compound, space group, case, method, result
NbHfSr2O6, P4/mmm, -, MACE-MPA-0 (machine-learned potential), elastic constant C44 63.29 GPa; ν_VRH 0.282; longitudinal wave speed cL in a polycrystal 6.490 km/s; transverse acoustic velocity vT in polycrystalline form 3.577 km/s; ΘD (elastic) 493.2 K
Rh5Ta, Cmmm, "+1% biaxial strain in (010), no Poisson relaxation", DFT (r2SCAN), calculated band gap Eg 0.00 eV
Cu4AgRh3, Cm, -, DFT (r2SCAN), volume 13.2 Å³/atom
VZr2Sb, P4/mmm, -, BLYP, calculated band gap Eg 0.00 eV
Sr3In2O6, I4/mmm, -0.75% biaxial strain in the (001) plane, DFT (r2SCAN), effective mass of electrons 0.33 m0
BiInCs2Br6, Fm-3m, "+2% biaxial strain in (001), no Poisson relaxation", B3LYP, calculated band gap Eg 2.08 eV
SnGe4SiN8, I-4, -, DFT (PBEsol), calculated lowest direct band-gap energy E_dir 1.815 eV
BiOsCa2O6, R-3, -, DFT-LDA, magnetic moment 0.28 Bohr magnetons per atom